Relaxed structures from a DFT study of Ru on Nb's site at the 1/2⟨111⟩ 71° mixed dislocation in Nb (Im-3m)

They can include metastable forms and reference structures, such as a clean host or a free molecule. Learned potentials proposed many of the starting structures, and made any amorphous part.

The defect in the dipole's cell (Nb413Ru), relaxed in PBEsol with the first 219 atoms held:
414
Lattice="30.7444 0 -0.4724 1.2565 27.8429 0.4441 0 0 8.5031" pbc="T T T"
Nb 18.149 3.307 -0.14
Nb 22.319 5.407 -0.131
Nb 30.457 5.461 -0.126
Nb 26.357 7.661 -0.135
Nb 18.396 7.866 -0.108
Nb 22.403 10.064 -0.128
Nb 30.254 10.107 -0.138
Nb 18.601 12.674 -0.056
Nb 14.752 10.514 -0.018
Nb 10.872 8.431 0.123
Nb 10.966 13.136 0.099
Nb 14.827 15.341 0.065
Nb 7.105 10.689 0.186
Nb 3.557 7.941 0.307
Nb 3.998 3.44 0.402
Nb 8.165 5.905 0.442
Nb 8.289 1.437 0.559
Nb 16.674 1.158 0.729
Nb 12.51 3.631 0.707
Nb 16.885 5.607 0.83
Nb 29.027 7.71 0.813
Nb 21.031 7.76 0.818
Nb 25.02 9.994 0.808
Nb 21.147 12.513 0.847
Nb 17.26 10.335 0.872
Nb 13.279 8.176 0.956
Nb 13.538 13.018 1
Nb 17.373 15.18 0.97
Nb 9.66 15.501 1.049
Nb 13.57 17.788 1.04
Nb 9.613 20.188 1.047
Nb 13.65 22.444 1.043
Nb 9.574 24.763 1.041
Nb 9.675 10.825 1.059
Nb 5.803 12.966 1.114
Nb 13.706 26.983 1.07
Nb 6.088 8.137 1.176
Nb 2.453 5.571 1.292
Nb 2.082 10.26 1.252
Nb 6.842 3.615 1.421
Nb 11.069 1.441 1.576
Nb 15.344 3.463 1.724
Nb 11.181 5.919 1.677
Nb 19.61 5.498 1.765
Nb 23.688 7.681 1.753
Nb 15.797 7.991 1.822
Nb 27.645 10.01 1.756
Nb 19.812 10.186 1.781
Nb 12.248 10.722 1.935
Nb 16.075 12.85 1.887
Nb 8.502 8.416 1.996
Nb 8.373 13.119 2.012
Nb 12.254 15.465 1.982
Nb 16.162 17.668 1.966
Nb 8.328 17.838 1.99
Nb 12.283 20.17 1.993
Nb 16.358 22.355 1.983
Nb 12.312 24.758 1.993
Nb 16.486 26.857 2.045
Nb 8.168 26.983 1.956
Nb 4.601 10.456 2.142
Nb 0.938 7.81 2.226
Nb 5.244 5.707 2.257
Nb 5.489 1.309 2.388
Nb 9.678 3.696 2.482
Nb 13.861 1.32 2.578
Nb 18.149 3.307 2.694
Nb 22.319 5.407 2.704
Nb 30.457 5.461 2.708
Nb 14.103 5.736 2.703
Nb 26.357 7.661 2.7
Nb 18.396 7.866 2.727
Nb 22.403 10.064 2.706
Nb 30.254 10.107 2.697
Nb 14.752 10.515 2.816
Nb 18.601 12.674 2.778
Nb 10.966 13.136 2.933
Nb 14.827 15.341 2.9
Nb 10.952 17.855 2.938
Nb 14.94 20.092 2.929
Nb 10.946 22.489 2.937
Nb 15.053 24.675 2.938
Nb 10.939 27.037 2.932
Nb 10.872 8.432 2.958
Nb 7.105 10.689 3.02
Nb 7.068 15.429 2.952
Nb 3.557 7.941 3.141
Nb 3.998 3.44 3.236
Nb 8.165 5.905 3.276
Nb 8.289 1.437 3.393
Nb 12.509 3.631 3.541
Nb 16.674 1.158 3.563
Nb 29.027 7.71 3.647
Nb 25.02 9.994 3.643
Nb 16.885 5.607 3.665
Nb 21.031 7.76 3.652
Nb 17.26 10.335 3.706
Nb 21.147 12.513 3.681
Nb 13.28 8.177 3.79
Nb 13.538 13.018 3.834
Nb 17.373 15.18 3.804
Nb 9.676 10.825 3.894
Nb 5.803 12.967 3.948
Nb 9.66 15.501 3.884
Nb 13.57 17.788 3.875
Nb 9.613 20.188 3.881
Nb 13.65 22.444 3.878
Nb 9.574 24.763 3.875
Nb 13.706 26.983 3.904
Nb 6.088 8.137 4.011
Nb 2.453 5.571 4.126
Nb 2.081 10.26 4.086
Nb 6.842 3.615 4.256
Nb 11.069 1.441 4.411
Nb 11.181 5.919 4.512
Nb 15.344 3.463 4.558
Nb 19.61 5.498 4.599
Nb 23.688 7.681 4.587
Nb 27.644 10.01 4.591
Nb 19.812 10.186 4.616
Nb 15.797 7.991 4.657
Nb 16.075 12.85 4.722
Nb 8.502 8.416 4.83
Nb 12.248 10.722 4.769
Nb 8.373 13.119 4.846
Nb 12.254 15.465 4.816
Nb 16.162 17.668 4.8
Nb 8.328 17.838 4.824
Nb 12.283 20.17 4.828
Nb 16.358 22.355 4.817
Nb 12.312 24.758 4.828
Nb 8.168 26.983 4.79
Nb 16.486 26.857 4.879
Nb 4.601 10.456 4.977
Nb 5.244 5.707 5.091
Nb 0.938 7.81 5.06
Nb 5.489 1.309 5.222
Nb 9.678 3.696 5.316
Nb 13.861 1.319 5.412
Nb 18.149 3.307 5.528
Nb 22.319 5.407 5.538
Nb 30.457 5.461 5.543
Nb 14.103 5.736 5.537
Nb 26.357 7.661 5.534
Nb 22.403 10.064 5.54
Nb 30.254 10.107 5.531
Nb 18.396 7.866 5.561
Nb 18.601 12.674 5.613
Nb 14.752 10.514 5.65
Nb 14.827 15.341 5.734
Nb 10.872 8.432 5.792
Nb 10.966 13.136 5.768
Nb 7.069 15.429 5.786
Nb 10.952 17.856 5.772
Nb 14.94 20.092 5.763
Nb 10.947 22.489 5.772
Nb 15.053 24.675 5.772
Nb 10.939 27.037 5.767
Nb 7.105 10.689 5.855
Nb 3.557 7.941 5.976
Nb 3.998 3.44 6.071
Nb 8.165 5.905 6.11
Nb 8.289 1.437 6.228
Nb 16.674 1.158 6.397
Nb 12.51 3.63 6.376
Nb 16.885 5.607 6.499
Nb 29.027 7.71 6.481
Nb 21.031 7.76 6.487
Nb 25.02 9.994 6.477
Nb 17.26 10.335 6.54
Nb 21.147 12.513 6.516
Nb 13.28 8.177 6.625
Nb 17.373 15.18 6.638
Nb 9.676 10.825 6.728
Nb 13.538 13.018 6.668
Nb 9.66 15.502 6.718
Nb 13.57 17.788 6.709
Nb 9.613 20.188 6.715
Nb 13.65 22.444 6.712
Nb 9.574 24.763 6.71
Nb 13.706 26.983 6.739
Nb 6.088 8.137 6.845
Nb 5.803 12.967 6.783
Nb 2.082 10.26 6.921
Nb 2.453 5.571 6.96
Nb 6.842 3.615 7.09
Nb 11.069 1.441 7.245
Nb 11.181 5.919 7.346
Nb 15.344 3.463 7.393
Nb 19.61 5.498 7.433
Nb 23.687 7.681 7.422
Nb 27.644 10.01 7.425
Nb 19.812 10.186 7.45
Nb 15.797 7.991 7.491
Nb 12.248 10.722 7.603
Nb 16.075 12.85 7.556
Nb 16.162 17.668 7.634
Nb 8.168 26.983 7.624
Nb 8.502 8.416 7.665
Nb 8.373 13.119 7.68
Nb 12.254 15.465 7.651
Nb 8.328 17.838 7.658
Nb 12.283 20.17 7.662
Nb 16.358 22.355 7.652
Nb 12.312 24.758 7.662
Nb 16.486 26.857 7.713
Nb 4.601 10.456 7.811
Nb 5.244 5.707 7.926
Nb 0.938 7.81 7.894
Nb 5.489 1.31 8.056
Nb 13.861 1.32 8.246
Nb 9.678 3.696 8.15
Nb 14.103 5.736 8.371
Nb 7.068 15.429 8.62
Nb 10.952 17.855 8.606
Nb 14.94 20.092 8.598
Nb 10.947 22.489 8.606
Nb 15.053 24.675 8.607
Nb 10.939 27.037 8.601
Nb 22.265 0.85 -0.142
Nb 26.388 3.082 -0.122
Nb 26.324 12.351 -0.139
Nb 22.438 14.819 -0.095
Nb 30.591 0.996 -0.047
Nb 18.703 17.516 0.041
Nb 19.098 22.251 0.089
Nb 3.258 12.774 0.228
Nb 23.512 24.186 0.232
Nb 19.306 26.686 0.191
Nb 27.69 26.404 0.381
Ru 27.992 22.046 0.469
Nb 28.833 17.231 0.701
Nb 25.025 0.804 0.833
Nb 20.913 3.171 0.813
Nb 29.143 3.163 0.832
Nb 25.02 5.359 0.811
Nb 28.909 12.431 0.785
Nb 25.019 14.706 0.811
Nb 25.018 19.338 0.806
Nb 21.202 17.322 0.924
Nb 5.709 17.734 1.049
Nb 17.574 19.994 1.02
Nb 5.513 22.377 1.036
Nb 1.245 24.408 0.998
Nb 5.381 26.858 0.975
Nb 1.947 15.088 1.136
Nb 1.65 19.908 1.064
Nb 21.918 22.098 1.062
Nb 17.83 24.543 1.056
Nb 22.129 26.509 1.185
Nb 26.388 24.073 1.278
Nb 2.667 1.149 1.401
Nb 30.485 26.544 1.374
Nb 30.727 22.139 1.495
Nb 31.334 17.417 1.578
Nb 19.484 0.986 1.711
Nb 27.604 14.756 1.724
Nb 27.391 19.602 1.657
Nb 27.793 0.865 1.807
Nb 23.651 3.089 1.76
Nb 27.73 5.383 1.757
Nb 23.726 12.381 1.763
Nb 23.715 17.087 1.81
Nb 19.895 15 1.854
Nb 20.162 19.861 1.924
Nb 4.492 15.273 2.035
Nb 4.282 20.027 1.99
Nb 8.236 22.462 1.989
Nb 20.659 24.371 2.037
Nb 4.049 24.56 1.963
Nb 24.879 21.897 2.131
Nb 0.721 12.585 2.169
Nb 24.915 26.396 2.193
Nb 1.181 3.286 2.264
Nb 29.178 24.264 2.366
Nb 29.841 19.734 2.539
Nb 30.158 14.912 2.612
Nb 22.263 0.857 2.694
Nb 26.387 3.085 2.712
Nb 26.323 12.349 2.695
Nb 22.438 14.818 2.74
Nb 26.304 17.051 2.667
Nb 30.59 0.996 2.785
Nb 22.655 19.649 2.783
Nb 2.563 26.705 2.833
Nb 18.704 17.517 2.874
Nb 6.942 20.13 2.932
Nb 2.785 22.268 2.926
Nb 19.099 22.251 2.923
Nb 6.823 24.684 2.919
Nb 3.125 17.589 2.958
Nb 19.306 26.687 3.025
Nb 3.257 12.776 3.061
Nb 23.522 24.19 3.06
Nb 27.68 26.406 3.211
Nb 27.925 22.008 3.278
Nb 28.832 17.223 3.535
Nb 20.914 3.17 3.648
Nb 25.021 5.36 3.645
Nb 28.908 12.431 3.62
Nb 25.019 14.702 3.645
Nb 25.042 19.37 3.626
Nb 25.026 0.808 3.667
Nb 29.144 3.166 3.665
Nb 21.203 17.321 3.758
Nb 1.243 24.413 3.833
Nb 5.38 26.857 3.809
Nb 5.71 17.735 3.882
Nb 1.651 19.909 3.897
Nb 17.573 19.995 3.855
Nb 21.912 22.101 3.904
Nb 5.516 22.377 3.872
Nb 17.83 24.544 3.889
Nb 1.948 15.087 3.97
Nb 22.126 26.513 4.015
Nb 26.338 24.134 4.129
Nb 2.668 1.151 4.234
Nb 30.49 26.561 4.22
Nb 30.752 22.141 4.332
Nb 31.339 17.413 4.419
Nb 19.482 0.985 4.547
Nb 27.403 19.533 4.541
Nb 27.795 0.872 4.641
Nb 23.652 3.089 4.599
Nb 27.731 5.384 4.592
Nb 23.726 12.38 4.597
Nb 27.606 14.755 4.554
Nb 23.717 17.094 4.64
Nb 19.895 15 4.688
Nb 20.163 19.86 4.758
Nb 4.281 20.025 4.822
Nb 8.236 22.462 4.824
Nb 4.047 24.562 4.794
Nb 4.493 15.273 4.869
Nb 20.654 24.373 4.873
Nb 0.723 12.584 5.003
Nb 24.892 21.908 4.972
Nb 24.908 26.398 5.025
Nb 1.183 3.288 5.098
Nb 29.155 24.24 5.195
Nb 30.159 14.905 5.448
Nb 29.839 19.748 5.379
Nb 22.263 0.853 5.526
Nb 26.39 3.084 5.547
Nb 26.323 12.35 5.53
Nb 26.297 17.038 5.495
Nb 30.59 0.997 5.62
Nb 22.438 14.82 5.574
Nb 22.652 19.643 5.616
Nb 18.704 17.516 5.708
Nb 2.57 26.709 5.67
Nb 3.129 17.589 5.793
Nb 6.941 20.13 5.767
Nb 2.786 22.27 5.753
Nb 19.097 22.251 5.755
Nb 6.823 24.684 5.754
Nb 3.259 12.774 5.896
Nb 23.507 24.191 5.902
Nb 19.305 26.686 5.86
Nb 27.689 26.408 6.054
Nb 27.907 21.982 6.213
Nb 28.835 17.225 6.374
Nb 25.029 0.8 6.502
Nb 20.915 3.167 6.483
Nb 29.145 3.165 6.501
Nb 25.021 5.359 6.48
Nb 28.909 12.43 6.455
Nb 25.019 14.704 6.479
Nb 25.044 19.374 6.462
Nb 21.202 17.322 6.594
Nb 5.381 26.858 6.644
Nb 5.71 17.734 6.718
Nb 1.652 19.908 6.734
Nb 17.573 19.995 6.688
Nb 21.908 22.098 6.731
Nb 5.516 22.377 6.705
Nb 1.242 24.419 6.664
Nb 17.828 24.543 6.725
Nb 1.948 15.088 6.801
Nb 22.129 26.508 6.855
Nb 26.332 24.134 6.968
Nb 30.491 26.553 7.048
Nb 2.668 1.151 7.07
Nb 30.767 22.152 7.159
Nb 31.342 17.412 7.251
Nb 19.484 0.983 7.381
Nb 23.654 3.084 7.431
Nb 27.731 5.383 7.426
Nb 23.726 12.381 7.431
Nb 27.606 14.757 7.395
Nb 27.395 19.533 7.394
Nb 27.799 0.869 7.474
Nb 19.894 15 7.523
Nb 23.716 17.089 7.47
Nb 20.16 19.86 7.594
Nb 4.046 24.56 7.63
Nb 4.493 15.272 7.704
Nb 4.281 20.029 7.658
Nb 8.235 22.462 7.658
Nb 20.652 24.37 7.705
Nb 0.723 12.585 7.838
Nb 24.921 21.894 7.824
Nb 1.182 3.288 7.932
Nb 24.92 26.379 7.872
Nb 29.161 24.223 8.042
Nb 29.837 19.765 8.204
Nb 30.16 14.907 8.28
Nb 26.3 17.049 8.338
Nb 22.654 19.645 8.442
Nb 2.566 26.707 8.503
Nb 3.126 17.589 8.627
Nb 6.94 20.13 8.601
Nb 2.78 22.267 8.597
Nb 6.822 24.684 8.588

The defect in the dipole's cell (Nb413Ru), relaxed in PBEsol with the first 231 atoms held:
414
Lattice="30.7444 0 -0.4724 1.2565 27.8429 0.4441 0 0 8.5031" pbc="T T T"
Nb 22.261 0.869 -0.158
Nb 30.172 14.878 -0.201
Nb 30.589 0.987 -0.059
Nb 26.394 3.085 -0.128
Nb 18.149 3.307 -0.14
Nb 22.319 5.407 -0.131
Nb 30.457 5.461 -0.126
Nb 26.357 7.661 -0.135
Nb 18.396 7.866 -0.108
Nb 22.403 10.064 -0.128
Nb 30.254 10.107 -0.138
Nb 26.313 12.347 -0.138
Nb 18.601 12.674 -0.056
Nb 22.437 14.836 -0.087
Nb 10.872 8.431 0.123
Nb 23.456 24.223 0.204
Nb 19.292 26.697 0.184
Nb 3.557 7.941 0.307
Nb 3.998 3.44 0.402
Nb 8.165 5.905 0.442
Nb 27.678 26.411 0.353
Nb 27.799 21.94 0.467
Nb 16.674 1.158 0.729
Nb 12.51 3.631 0.707
Nb 28.869 17.155 0.727
Nb 25.028 0.812 0.815
Nb 20.915 3.177 0.809
Nb 29.146 3.159 0.826
Nb 25.023 5.361 0.81
Nb 16.885 5.607 0.83
Nb 29.027 7.71 0.813
Nb 21.031 7.76 0.818
Nb 25.02 9.994 0.808
Nb 28.905 12.417 0.795
Nb 21.147 12.513 0.847
Nb 25.007 14.714 0.813
Nb 25.105 19.421 0.789
Nb 17.26 10.335 0.872
Nb 21.224 17.34 0.932
Nb 13.279 8.176 0.956
Nb 21.863 22.118 1.044
Nb 6.088 8.137 1.176
Nb 22.105 26.534 1.169
Nb 2.453 5.571 1.292
Nb 2.082 10.26 1.252
Nb 26.288 24.153 1.263
Nb 6.842 3.615 1.421
Nb 30.477 26.536 1.359
Nb 19.48 0.996 1.702
Nb 15.344 3.463 1.724
Nb 11.181 5.919 1.677
Nb 27.601 14.728 1.735
Nb 27.798 0.863 1.791
Nb 23.657 3.092 1.754
Nb 27.733 5.382 1.756
Nb 19.61 5.498 1.765
Nb 23.688 7.681 1.753
Nb 15.797 7.991 1.822
Nb 27.645 10.01 1.756
Nb 19.812 10.186 1.781
Nb 23.72 12.387 1.764
Nb 23.726 17.131 1.813
Nb 27.474 19.428 1.751
Nb 19.9 15.005 1.861
Nb 8.502 8.416 1.996
Nb 20.622 24.391 2.023
Nb 24.782 21.933 2.066
Nb 0.938 7.81 2.226
Nb 0.727 12.575 2.179
Nb 24.898 26.41 2.17
Nb 1.182 3.284 2.259
Nb 5.244 5.707 2.257
Nb 29.123 24.231 2.323
Nb 9.678 3.696 2.482
Nb 30.171 14.878 2.633
Nb 22.261 0.869 2.677
Nb 26.394 3.085 2.706
Nb 18.149 3.307 2.694
Nb 22.319 5.407 2.704
Nb 30.457 5.461 2.708
Nb 14.103 5.736 2.703
Nb 26.357 7.661 2.7
Nb 18.396 7.866 2.727
Nb 22.403 10.064 2.706
Nb 30.254 10.107 2.697
Nb 26.313 12.347 2.697
Nb 22.437 14.836 2.748
Nb 26.298 17.023 2.688
Nb 30.589 0.987 2.775
Nb 18.601 12.674 2.778
Nb 22.696 19.679 2.793
Nb 10.872 8.432 2.958
Nb 23.456 24.222 3.039
Nb 19.292 26.697 3.019
Nb 3.557 7.941 3.141
Nb 3.998 3.44 3.236
Nb 27.678 26.411 3.187
Nb 8.165 5.905 3.276
Nb 27.799 21.941 3.302
Nb 12.509 3.631 3.541
Nb 25.028 0.812 3.649
Nb 16.674 1.158 3.563
Nb 20.915 3.177 3.643
Nb 25.023 5.361 3.644
Nb 29.027 7.71 3.647
Nb 25.02 9.994 3.643
Nb 28.905 12.417 3.629
Nb 25.007 14.714 3.648
Nb 28.869 17.155 3.561
Nb 25.105 19.421 3.623
Nb 29.146 3.159 3.66
Nb 16.885 5.607 3.665
Nb 21.031 7.76 3.652
Nb 17.26 10.335 3.706
Nb 21.147 12.513 3.681
Nb 13.28 8.177 3.79
Nb 21.224 17.34 3.766
Nb 21.863 22.118 3.878
Nb 6.088 8.137 4.011
Nb 22.105 26.534 4.003
Nb 2.453 5.571 4.126
Nb 2.081 10.26 4.086
Nb 26.288 24.153 4.098
Nb 30.477 26.536 4.193
Nb 6.842 3.615 4.256
Nb 19.48 0.996 4.537
Nb 11.181 5.919 4.512
Nb 27.798 0.863 4.625
Nb 23.656 3.092 4.588
Nb 15.344 3.463 4.558
Nb 27.733 5.382 4.591
Nb 19.61 5.498 4.599
Nb 23.688 7.681 4.587
Nb 27.644 10.01 4.591
Nb 19.812 10.186 4.616
Nb 23.72 12.387 4.599
Nb 27.601 14.728 4.57
Nb 23.726 17.131 4.647
Nb 27.474 19.429 4.585
Nb 15.797 7.991 4.657
Nb 19.9 15.005 4.695
Nb 8.502 8.416 4.83
Nb 24.783 21.933 4.901
Nb 20.622 24.391 4.857
Nb 0.727 12.575 5.013
Nb 24.898 26.41 5.004
Nb 1.182 3.284 5.094
Nb 5.244 5.707 5.091
Nb 0.938 7.81 5.06
Nb 29.124 24.231 5.158
Nb 9.678 3.696 5.316
Nb 22.261 0.869 5.511
Nb 26.393 3.085 5.54
Nb 18.149 3.307 5.528
Nb 22.319 5.407 5.538
Nb 30.457 5.461 5.543
Nb 14.103 5.736 5.537
Nb 26.357 7.661 5.534
Nb 22.403 10.064 5.54
Nb 30.254 10.107 5.531
Nb 26.313 12.347 5.531
Nb 30.171 14.878 5.467
Nb 26.298 17.023 5.523
Nb 30.589 0.987 5.609
Nb 18.396 7.866 5.561
Nb 18.601 12.674 5.613
Nb 22.437 14.836 5.582
Nb 22.696 19.679 5.628
Nb 10.872 8.432 5.792
Nb 23.456 24.222 5.873
Nb 19.292 26.697 5.853
Nb 3.557 7.941 5.976
Nb 27.678 26.411 6.021
Nb 3.998 3.44 6.071
Nb 8.165 5.905 6.11
Nb 27.799 21.941 6.136
Nb 16.674 1.158 6.397
Nb 12.51 3.63 6.376
Nb 28.869 17.155 6.396
Nb 25.028 0.812 6.483
Nb 20.914 3.177 6.478
Nb 29.146 3.159 6.495
Nb 25.023 5.361 6.478
Nb 16.885 5.607 6.499
Nb 29.027 7.71 6.481
Nb 21.031 7.76 6.487
Nb 25.02 9.994 6.477
Nb 17.26 10.335 6.54
Nb 28.905 12.417 6.463
Nb 21.147 12.513 6.516
Nb 25.007 14.714 6.482
Nb 25.105 19.422 6.458
Nb 13.28 8.177 6.625
Nb 21.224 17.34 6.6
Nb 21.863 22.118 6.712
Nb 6.088 8.137 6.845
Nb 22.105 26.534 6.838
Nb 2.082 10.26 6.921
Nb 26.288 24.153 6.932
Nb 2.453 5.571 6.96
Nb 30.477 26.536 7.027
Nb 6.842 3.615 7.09
Nb 11.181 5.919 7.346
Nb 19.48 0.996 7.371
Nb 23.656 3.092 7.422
Nb 15.344 3.463 7.393
Nb 27.733 5.382 7.425
Nb 19.61 5.498 7.433
Nb 23.687 7.681 7.422
Nb 27.644 10.01 7.425
Nb 19.812 10.186 7.45
Nb 23.72 12.387 7.433
Nb 27.601 14.728 7.404
Nb 27.474 19.429 7.42
Nb 27.798 0.863 7.459
Nb 15.797 7.991 7.491
Nb 19.9 15.005 7.529
Nb 23.726 17.131 7.482
Nb 8.502 8.416 7.665
Nb 24.782 21.933 7.735
Nb 20.622 24.391 7.691
Nb 0.727 12.575 7.847
Nb 24.898 26.41 7.838
Nb 1.182 3.284 7.928
Nb 5.244 5.707 7.926
Nb 0.938 7.81 7.894
Nb 29.124 24.231 7.992
Nb 9.678 3.696 8.15
Nb 14.103 5.736 8.371
Nb 26.298 17.023 8.357
Nb 22.696 19.679 8.462
Nb 14.751 10.515 -0.019
Nb 18.713 17.52 0.044
Nb 10.965 13.143 0.1
Nb 14.823 15.348 0.066
Nb 19.079 22.248 0.085
Nb 7.106 10.692 0.186
Nb 3.265 12.772 0.234
Nb 8.29 1.432 0.56
Nb 13.537 13.022 1
Nb 17.37 15.183 0.97
Nb 13.556 17.795 1.043
Nb 17.571 19.988 1.022
Nb 5.527 22.372 1.042
Nb 13.631 22.439 1.046
Nb 1.229 24.403 0.983
Nb 9.577 24.743 1.045
Nb 5.381 26.853 0.975
Nb 9.676 10.831 1.06
Nb 5.803 12.969 1.113
Nb 9.662 15.518 1.052
Nb 5.728 17.749 1.053
Nb 1.674 19.906 1.077
Nb 9.612 20.179 1.093
Nb 17.811 24.546 1.054
Nb 13.701 26.981 1.069
Nb 1.968 15.079 1.15
Nb 2.667 1.144 1.397
Nb 30.726 22.139 1.488
Nb 11.068 1.44 1.576
Nb 31.373 17.39 1.604
Nb 12.248 10.725 1.935
Nb 16.074 12.852 1.888
Nb 20.173 19.864 1.927
Nb 8.373 13.129 2.012
Nb 4.507 15.277 2.039
Nb 12.253 15.471 1.985
Nb 16.155 17.674 1.968
Nb 8.331 17.838 1.991
Nb 4.295 20.035 1.995
Nb 12.272 20.165 1.995
Nb 8.243 22.449 1.994
Nb 16.345 22.352 1.984
Nb 4.053 24.555 1.962
Nb 12.304 24.751 1.994
Nb 16.484 26.857 2.044
Nb 8.171 26.972 1.959
Nb 4.602 10.458 2.143
Nb 5.491 1.306 2.389
Nb 13.861 1.319 2.576
Nb 29.885 19.709 2.569
Nb 14.751 10.517 2.815
Nb 2.561 26.694 2.824
Nb 10.967 13.144 2.932
Nb 14.823 15.347 2.899
Nb 18.712 17.52 2.877
Nb 10.927 17.893 2.949
Nb 6.994 20.126 2.949
Nb 14.922 20.092 2.935
Nb 19.078 22.247 2.918
Nb 2.782 22.271 2.926
Nb 6.834 24.67 2.928
Nb 15.043 24.673 2.935
Nb 10.938 27.029 2.93
Nb 7.107 10.692 3.02
Nb 7.073 15.442 2.955
Nb 3.149 17.59 2.963
Nb 10.921 22.439 2.954
Nb 3.265 12.772 3.068
Nb 8.289 1.431 3.394
Nb 13.536 13.024 3.836
Nb 17.37 15.183 3.805
Nb 1.229 24.403 3.817
Nb 5.381 26.854 3.807
Nb 9.676 10.831 3.894
Nb 5.804 12.972 3.946
Nb 9.659 15.513 3.884
Nb 5.727 17.743 3.884
Nb 13.558 17.794 3.875
Nb 1.675 19.906 3.913
Nb 17.571 19.989 3.855
Ru 9.615 20.172 3.879
Nb 5.529 22.374 3.874
Nb 13.633 22.434 3.878
Nb 17.812 24.545 3.888
Nb 9.574 24.744 3.876
Nb 13.7 26.979 3.905
Nb 1.968 15.078 3.984
Nb 2.665 1.147 4.232
Nb 30.729 22.139 4.322
Nb 11.067 1.438 4.41
Nb 31.375 17.39 4.438
Nb 16.074 12.853 4.721
Nb 12.247 10.725 4.768
Nb 8.372 13.126 4.847
Nb 12.247 15.477 4.814
Nb 16.158 17.674 4.803
Nb 8.35 17.875 4.812
Nb 20.176 19.864 4.761
Nb 4.306 20.034 4.822
Nb 12.232 20.161 4.813
Nb 8.262 22.415 4.809
Nb 16.349 22.351 4.819
Nb 4.051 24.559 4.797
Nb 12.299 24.74 4.822
Nb 8.169 26.975 4.795
Nb 4.505 15.275 4.874
Nb 16.482 26.854 4.878
Nb 4.602 10.457 4.977
Nb 5.49 1.308 5.223
Nb 13.859 1.316 5.411
Nb 29.888 19.708 5.405
Nb 14.751 10.517 5.65
Nb 14.821 15.349 5.735
Nb 18.714 17.52 5.71
Nb 2.559 26.697 5.657
Nb 10.966 13.146 5.767
Nb 7.068 15.435 5.783
Nb 3.153 17.59 5.798
Nb 10.947 17.858 5.77
Nb 6.953 20.132 5.766
Nb 14.932 20.092 5.762
Nb 19.08 22.247 5.752
Nb 2.785 22.272 5.76
Nb 10.94 22.474 5.77
Nb 6.828 24.681 5.756
Nb 15.041 24.669 5.77
Nb 10.936 27.025 5.765
Nb 7.106 10.691 5.854
Nb 3.264 12.771 5.901
Nb 8.288 1.433 6.228
Nb 17.371 15.183 6.638
Nb 5.381 26.855 6.642
Nb 9.675 10.831 6.728
Nb 13.537 13.02 6.669
Nb 9.656 15.518 6.716
Nb 5.73 17.745 6.715
Nb 13.558 17.799 6.707
Nb 1.674 19.905 6.745
Nb 17.572 19.988 6.69
Nb 9.613 20.18 6.67
Nb 5.531 22.38 6.705
Nb 13.635 22.431 6.71
Nb 1.23 24.404 6.65
Nb 17.812 24.544 6.722
Nb 9.57 24.743 6.707
Nb 13.701 26.979 6.737
Nb 5.803 12.971 6.782
Nb 1.969 15.077 6.819
Nb 2.665 1.146 7.066
Nb 11.067 1.44 7.242
Nb 30.727 22.14 7.155
Nb 31.374 17.39 7.271
Nb 12.247 10.726 7.603
Nb 16.074 12.853 7.555
Nb 16.158 17.671 7.635
Nb 20.175 19.864 7.595
Nb 4.047 24.559 7.629
Nb 8.172 26.977 7.627
Nb 8.374 13.126 7.678
Nb 4.505 15.277 7.707
Nb 12.255 15.466 7.657
Nb 8.333 17.848 7.661
Nb 4.287 20.036 7.667
Nb 12.266 20.165 7.665
Nb 8.245 22.447 7.663
Nb 16.35 22.355 7.651
Nb 12.308 24.759 7.668
Nb 16.483 26.856 7.711
Nb 4.602 10.456 7.811
Nb 5.491 1.308 8.06
Nb 13.86 1.319 8.245
Nb 29.886 19.709 8.239
Nb 2.559 26.696 8.494
Nb 7.066 15.43 8.614
Nb 3.15 17.587 8.634
Nb 10.945 17.866 8.604
Nb 6.958 20.13 8.601
Nb 14.94 20.093 8.592
Nb 2.779 22.274 8.597
Nb 10.937 22.471 8.604
Nb 6.824 24.687 8.585
Nb 15.046 24.673 8.607
Nb 10.935 27.031 8.601
